{"compound": "tetragonal Al3Ta", "space_group": "I4/mmm, #139", "system": "D0₂₂ structure, uniaxial strain (not stress) normal to (100), lateral lattice constrained", "method": "r²SCAN", "remark": "past the first instability in r2SCAN", "energy relative to the unstrained structure at 18% tensile strain [meV per atom]": 318.2, "energy relative to the unstrained structure at 21% tensile strain [meV per atom]": 408.6, "energy relative to the unstrained structure at 24% tensile strain [meV per atom]": 501.9, "energy relative to the unstrained structure at 27% tensile strain [meV per atom]": 595.8, "energy relative to the unstrained structure at 30% tensile strain [meV per atom]": 688.4}
{"compound": "cubic Nb", "space_group": "Im-3m, #229", "system": "[111] tensile deformation with full transverse and shear relaxation", "method": "r²SCAN", "remark": "past the first instability in r2SCAN", "energy relative to the unstrained structure at 30% tensile strain [meV per atom]": 372.2, "energy relative to the unstrained structure at 32.5% tensile strain [meV per atom]": 436.6, "energy relative to the unstrained structure at 35% tensile strain [meV per atom]": 502.6, "energy relative to the unstrained structure at 36.4% tensile strain [meV per atom]": 538.6, "energy relative to the unstrained structure at 37.5% tensile strain [meV per atom]": 569.1, "energy relative to the unstrained structure at 40% tensile strain [meV per atom]": 633.5}
{"compound": "RuO2", "space_group": "P42/mnm", "system": "rutile-type structure, in tension along [100], other stresses relaxed", "method": "r²SCAN", "remark": "run without spin, though a magnetic state lies lower at the highest stress", "energy relative to the unstrained structure at 1% tensile strain [meV per atom]": 0.3, "energy relative to the unstrained structure at 2.5% tensile strain [meV per atom]": 2.1, "energy relative to the unstrained structure at 5% tensile strain [meV per atom]": 9.0, "energy relative to the unstrained structure at 7.5% tensile strain [meV per atom]": 21.7, "energy relative to the unstrained structure at 10% tensile strain [meV per atom]": 41.3, "energy relative to the unstrained structure at 12.5% tensile strain [meV per atom]": 68.2}
{"compound": "cubic BeCu", "space_group": "Pm-3m, #221", "system": "pure shear stress on the (112) plane in the [-1-11] direction", "method": "r²SCAN", "remark": "the structure may change to another form before the highest stress", "deformation energy (31.5% strain in shear) [meV per atom]": 60.3, "deformation energy (35% strain in shear) [meV per atom]": 68.8}
{"compound": "cubic NiSi2", "space_group": "Fm-3m, #225", "system": "C1 fluorite lattice, fully relaxed shear along [100] on the (001) plane", "method": "r²SCAN", "deformation energy (19.2% strain in shear) [meV per atom]": 103.5, "deformation energy (20.1% strain in shear) [meV per atom]": 111.2, "deformation energy (21% strain in shear) [meV per atom]": 118.8, "deformation energy (24.5% strain in shear) [meV per atom]": 150.5, "deformation energy (28% strain in shear) [meV per atom]": 183.0, "deformation energy (31.5% strain in shear) [meV per atom]": 215.0}
{"compound": "Si", "space_group": "P63/mmc", "system": "hexagonal-diamond structure, in tension along [2-1-10], other stresses relaxed", "method": "r²SCAN", "energy relative to the unstrained structure at 26.2% tensile strain [meV per atom]": 465.2}
{"compound": "orthorhombic TiSi2", "space_group": "Cmcm, #63", "system": "C49 structure, axes a < c < b, uniaxial tension along [010], other stresses relaxed", "method": "r²SCAN", "energy relative to the unstrained structure at 26.2% tensile strain [meV per atom]": 324.2, "energy relative to the unstrained structure at 27.5% tensile strain [meV per atom]": 345.7}
{"compound": "InP", "space_group": "F-43m", "system": "ordered alloy with Mn on 1 of 8 In sites, neutral In7MnP8 cell of symmetry F-43m, in tension along [111], other stresses relaxed", "method": "r²SCAN", "energy relative to the unstrained structure at 1% tensile strain [meV per atom]": 0.8, "energy relative to the unstrained structure at 2.5% tensile strain [meV per atom]": 4.7, "energy relative to the unstrained structure at 5% tensile strain [meV per atom]": 18.5, "energy relative to the unstrained structure at 7.5% tensile strain [meV per atom]": 40.9, "energy relative to the unstrained structure at 10% tensile strain [meV per atom]": 71.5, "energy relative to the unstrained structure at 12.5% tensile strain [meV per atom]": 109.5}
{"compound": "hexagonal AlTi2C", "space_group": "P6_3/mmc, #194", "system": "MAX-phase structure under uniaxial tensile stress along [0001], lateral and shear stresses relaxed to zero", "method": "r²SCAN", "energy relative to the unstrained structure at 1% tensile strain [meV per atom]": 1.2, "energy relative to the unstrained structure at 2.5% tensile strain [meV per atom]": 7.3, "energy relative to the unstrained structure at 5% tensile strain [meV per atom]": 27.8, "energy relative to the unstrained structure at 7.5% tensile strain [meV per atom]": 59.3, "energy relative to the unstrained structure at 10% tensile strain [meV per atom]": 99.6, "energy relative to the unstrained structure at 12.5% tensile strain [meV per atom]": 146.2}
{"compound": "Ge", "space_group": "Fd-3m, #227", "system": "ordered alloy formed by replacing 1 out of every 16 Ge atoms with As, neutral Ge15As supercell, space group F-43m, (111)[11-2] shear, all other stress components relaxed", "method": "r²SCAN", "deformation energy (21% strain in shear) [meV per atom]": 74.1, "deformation energy (24.5% strain in shear) [meV per atom]": 98.9, "deformation energy (28% strain in shear) [meV per atom]": 125.8, "deformation energy (31.5% strain in shear) [meV per atom]": 153.8, "deformation energy (33.2% strain in shear) [meV per atom]": 167.9, "deformation energy (35% strain in shear) [meV per atom]": 182.1}
{"compound": "cubic W", "space_group": "Pm-3n, #223", "system": "A15-type structure, tensile axis [111], uniaxial stress state", "method": "r²SCAN", "energy relative to the unstrained structure at 1% tensile strain [meV per atom]": 1.4, "energy relative to the unstrained structure at 2.5% tensile strain [meV per atom]": 8.7, "energy relative to the unstrained structure at 5% tensile strain [meV per atom]": 33.3, "energy relative to the unstrained structure at 7.5% tensile strain [meV per atom]": 71.6, "energy relative to the unstrained structure at 10% tensile strain [meV per atom]": 121.3, "energy relative to the unstrained structure at 12.5% tensile strain [meV per atom]": 180.8}
{"compound": "cubic ScAl3", "space_group": "Pm-3m, #221", "system": "L1_2 structure, uniaxial strain normal to (110), lateral lattice fixed", "method": "r²SCAN", "remark": "past the first instability in r2SCAN", "energy relative to the unstrained structure at 42% tensile strain [meV per atom]": 577.8}
{"compound": "hexagonal TaSi2", "space_group": "P6_222, #180", "system": "C40-type structure, tensile axis [0001], uniaxial stress state", "method": "r²SCAN", "energy relative to the unstrained structure at 1% tensile strain [meV per atom]": 1.9, "energy relative to the unstrained structure at 2.5% tensile strain [meV per atom]": 11.6, "energy relative to the unstrained structure at 5% tensile strain [meV per atom]": 42.5, "energy relative to the unstrained structure at 7.5% tensile strain [meV per atom]": 87.5, "energy relative to the unstrained structure at 10% tensile strain [meV per atom]": 143.9, "energy relative to the unstrained structure at 12.5% tensile strain [meV per atom]": 210.1}
{"compound": "orthorhombic Al3Ni", "space_group": "Pnma, #62", "system": "cementite structure with lattice parameters c < a < b, shear on the (110) plane in the [001] direction, remaining stresses relaxed to zero", "method": "r²SCAN", "remark": "past the peak, where the crystal may have given way", "deformation energy (13.6% strain in shear) [meV per atom]": 56.0}
{"compound": "PtAl2", "space_group": "Fm-3m", "system": "fluorite-type structure, in shear on (111) along [1-10], other stresses relaxed", "method": "r²SCAN", "deformation energy (1.4% strain in shear) [meV per atom]": 0.4, "deformation energy (3.5% strain in shear) [meV per atom]": 2.6, "deformation energy (7% strain in shear) [meV per atom]": 10.0, "deformation energy (8.8% strain in shear) [meV per atom]": 15.1}
{"compound": "hexagonal TaN", "space_group": "P-6m2, #187", "system": "WC-type, (11-20)[0001] shear, other stress components relaxed", "method": "r²SCAN", "deformation energy (1.4% strain in shear) [meV per atom]": 1.7, "deformation energy (3.5% strain in shear) [meV per atom]": 10.3, "deformation energy (7% strain in shear) [meV per atom]": 40.5, "deformation energy (10.5% strain in shear) [meV per atom]": 88.7, "deformation energy (14% strain in shear) [meV per atom]": 152.4}